A (001)-oriented surface of W2Os3Ir3 in P21/m (slab: large) was studied in BEEF-vdW, on RPBE's structures, where its ΔE_ads of N* (DFT, BEEF-vdW) equals -1.08 eV, its ΔE_ads of O* (DFT, BEEF-vdW) equals -0.34 eV and its difference in adsorption energies ΔE_ads(N) − ΔE_ads(O) at the BEEF-vdW level equals -0.74 eV.